Formula & Case & Method & Remark & Result \\
\hline
AlH3(NMe3) adsorbed on α-cristobalite SiO2(101) with 4.9 single silanols per nm² & coverage 0.61 × 10¹⁴ cm⁻², molecular state & r2SCAN+rVV10 & - & deformation energy of the surface 0.29 eV; distortion energy of the adsorbate, E_dist,ads 0.04 eV; interaction energy (E_int) of the distorted fragments, adsorbate and surface -1.20 eV; ΔE_c,nl on adsorption (nonlocal dispersion term) -0.26 eV \\
(2,4-dimethylpentadienyl)(ethylcyclopentadienyl)ruthenium adsorbed on Si(100)-(2×1), with one Cl on each dimer atom & coverage 0.85 × 10¹⁴ cm⁻², molecular state & r2SCAN+rVV10 & the gap nearly closes, so it's sensitive to the cell and method & deformation energy of the surface 0.00 eV; distortion energy of the adsorbate, E_dist,ads 0.03 eV; interaction energy (E_int) of the distorted fragments, adsorbate and surface -0.61 eV; ΔE_c,nl on adsorption (nonlocal dispersion term) -0.46 eV \\
SiH3(NEt2) adsorbed on hydroxylated α-Al2O3(0001), with 15.3 bridging OH per nm² & coverage 0.73 × 10¹⁴ cm⁻², molecular state & r2SCAN+rVV10 & - & deformation energy of the surface 0.02 eV; distortion energy of the adsorbate, E_dist,ads 0.05 eV; interaction energy (E_int) of the distorted fragments, adsorbate and surface -0.81 eV; ΔE_c,nl on adsorption (nonlocal dispersion term) -0.42 eV \\
OH adsorbed on the clean m-HfO2(-111) surface & coverage 0.76 × 10¹⁴ cm⁻², molecular state & r2SCAN+rVV10 & - & deformation energy of the surface 2.54 eV; distortion energy of the adsorbate, E_dist,ads 0.00 eV; interaction energy (E_int) of the distorted fragments, adsorbate and surface -4.56 eV; ΔE_c,nl on adsorption (nonlocal dispersion term) -0.16 eV; zero-point energy change upon adsorption (ΔZPE) 0.16 eV; ω_max of the adsorbate (harmonic) 3775 cm⁻¹ \\